Simulation summary

PBEsol predicts that tetragonal ZrTaCoSi₂ in I4̄m2, no. 119 has a transverse acoustic velocity vT in polycrystalline form of 2.546 km s⁻¹ and a Debye temperature from elastic constants of 342.2 K.
PET-OMAD-S (machine-learned potential) gives monoclinic Hg₂Zn₃SeS₃Te in Pm, no. 6 a transverse acoustic velocity vT in polycrystalline form of 1.805 km s⁻¹ and a Debye temperature from elastic constants of 209.5 K.
r2SCAN predicts that monoclinic InGa₂BP₄ in Pm, no. 6 has a transverse acoustic velocity vT in polycrystalline form of 3.736 km s⁻¹ and a Debye temperature from elastic constants of 461.7 K.
PET-OMat-S (machine-learned potential) gives monoclinic Lu₂Sc₂HfN₄ in Cm, no. 8 a transverse acoustic velocity vT in polycrystalline form of 3.516 km s⁻¹ and a Debye temperature from elastic constants of 482.6 K.
PET-OMat-S (machine-learned potential) gives cubic TaSi₃Ge₄ in P4̄3m, no. 215 a transverse acoustic velocity vT in polycrystalline form of 2.337 km s⁻¹ and a Debye temperature from elastic constants of 273.1 K.
SevenNet-0 (machine-learned potential) gives orthorhombic Li₂Ba₂BiSb in Imma, no. 74 a transverse acoustic velocity vT in polycrystalline form of 1.700 km s⁻¹ and a Debye temperature from elastic constants of 178.3 K.
MACE-MPA-0+D3(BJ) (machine-learned potential) predicts that triclinic Au₄In₄Te₃Se₅ in P1, no. 1 has a transverse acoustic velocity vT in polycrystalline form of 1.195 km s⁻¹ and a Debye temperature from elastic constants of 128.5 K.
r2SCAN predicts that monoclinic Ta₄TiV₃Fe₄ in P2/m, no. 10 has a transverse acoustic velocity vT in polycrystalline form of 2.780 km s⁻¹ and a Debye temperature from elastic constants of 386.4 K.
PBEsol gives orthorhombic BeCd₂O₃ in Cmc2₁, no. 36 a transverse acoustic velocity vT in polycrystalline form of 2.474 km s⁻¹ and a Debye temperature from elastic constants of 362.7 K.
PET-OMAD-S (machine-learned potential) gives monoclinic Sc₄P₂SeS in C2/c, no. 15 a transverse acoustic velocity vT in polycrystalline form of 3.946 km s⁻¹ and a Debye temperature from elastic constants of 494.6 K.
HSE06 predicts that Cs2Ti2Te3Se in P1 has a transverse acoustic velocity vT in polycrystalline form of 1.146 km s⁻¹ and a Debye temperature from elastic constants of 109.6 K.
HSE06 predicts that tetragonal Nb₂VC₂ in P4/mbm, no. 127 has a transverse acoustic velocity vT in polycrystalline form of 4.493 km s⁻¹ and a Debye temperature from elastic constants of 671.3 K.
PET-MAD-S 1.6 (machine-learned potential) gives Pd4AsN7 in R3 a transverse acoustic velocity vT in polycrystalline form of 1.634 km s⁻¹ and a Debye temperature from elastic constants of 240.3 K.
PET-MAD-S 1.6 (machine-learned potential) predicts that orthorhombic Ti₃Ta₂NbGeSi₂ in Amm2, no. 38 has a transverse acoustic velocity vT in polycrystalline form of 3.234 km s⁻¹ and a Debye temperature from elastic constants of 426.1 K.
r2SCAN predicts that monoclinic Ta₄V₄Ga₃Ge in P2/m, no. 10 has a transverse acoustic velocity vT in polycrystalline form of 3.214 km s⁻¹ and a Debye temperature from elastic constants of 430.4 K.
r2SCAN predicts that orthorhombic Ni₂PtAg₅ in Cmmm, no. 65 has a transverse acoustic velocity vT in polycrystalline form of 1.801 km s⁻¹ and a Debye temperature from elastic constants of 243.6 K.
PET-OMat-S (machine-learned potential) gives orthorhombic VFe₂Sn₂Pb in Cmmm, no. 65 a transverse acoustic velocity vT in polycrystalline form of 2.632 km s⁻¹ and a Debye temperature from elastic constants of 323.9 K.
PET-OMAD-S (machine-learned potential) predicts that monoclinic Y₆Cu₆InGe₂ in C2/m, no. 12 has a transverse acoustic velocity vT in polycrystalline form of 2.170 km s⁻¹ and a Debye temperature from elastic constants of 269.3 K.
PET-OMAD-S (machine-learned potential) predicts that orthorhombic CaCuPd₃Zn₂ in Fmm2, no. 42 has a transverse acoustic velocity vT in polycrystalline form of 1.994 km s⁻¹ and a Debye temperature from elastic constants of 268.0 K.
PET-OMAD-S (machine-learned potential) predicts that triclinic Cu₃AgSn₂S₄Se₂ in P1, no. 1 has a transverse acoustic velocity vT in polycrystalline form of 1.947 km s⁻¹ and a Debye temperature from elastic constants of 234.9 K.
PET-OMAD-S (machine-learned potential) predicts that orthorhombic Ag₂Nb₂Se₅S in Amm2, no. 38 has a transverse acoustic velocity vT in polycrystalline form of 1.987 km s⁻¹ and a Debye temperature from elastic constants of 245.4 K.
PBEsol predicts that tetragonal Ir₂Rh₂Zn₂AlIn in P4̄2m, no. 111 has a transverse acoustic velocity vT in polycrystalline form of 2.746 km s⁻¹ and a Debye temperature from elastic constants of 378.5 K.
MACE-MPA-0 (machine-learned potential) predicts that Rb3Na6Sb2AsO12 in I222 has a transverse acoustic velocity vT in polycrystalline form of 2.216 km s⁻¹ and a Debye temperature from elastic constants of 283.5 K.
PET-MAD-S 1.6 (machine-learned potential) gives orthorhombic Ca₂PdPtAu₂Al₄ in Amm2, no. 38 a transverse acoustic velocity vT in polycrystalline form of 1.975 km s⁻¹ and a Debye temperature from elastic constants of 245.2 K.
PET-OMAD-S (machine-learned potential) predicts that hexagonal SrLa₂Cu₃Ag₃ in P6̄2m, no. 189 (remark: doubtful: it relaxed to a cell whose proportions differ from the given one's by over 8%) has a transverse acoustic velocity vT in polycrystalline form of 1.558 km s⁻¹ and a Debye temperature from elastic constants of 186.2 K.
PBEsol gives tetragonal Ti₄MnCo₅ in P4/mmm, no. 123 a transverse acoustic velocity vT in polycrystalline form of 3.271 km s⁻¹ and a Debye temperature from elastic constants of 470.6 K.
PBEsol predicts that triclinic ZnHgGe₂P₃As in P1, no. 1 has a transverse acoustic velocity vT in polycrystalline form of 2.720 km s⁻¹ and a Debye temperature from elastic constants of 323.4 K.
MACE-MPA-0 (machine-learned potential) gives tetragonal Ni₈CuRhAl₁₀ in I4/mmm, no. 139 a transverse acoustic velocity vT in polycrystalline form of 3.314 km s⁻¹ and a Debye temperature from elastic constants of 479.5 K.
PET-OMAD-S (machine-learned potential) predicts that HfTa3Pt4Si4 in Pm has a transverse acoustic velocity vT in polycrystalline form of 2.283 km s⁻¹ and a Debye temperature from elastic constants of 308.7 K.
r2SCAN predicts that tetragonal Ir₄CoAl₅ in P4/mmm, no. 123 has a transverse acoustic velocity vT in polycrystalline form of 3.297 km s⁻¹ and a Debye temperature from elastic constants of 463.8 K.
HSE06 predicts that V4Mo2MnFe in Pmm2 has a transverse acoustic velocity vT in polycrystalline form of 3.763 km s⁻¹ and a Debye temperature from elastic constants of 534.7 K.
r2SCAN gives tetragonal TaNb₃Ni₄ in I4mm, no. 107 a transverse acoustic velocity vT in polycrystalline form of 2.675 km s⁻¹ and a Debye temperature from elastic constants of 368.3 K.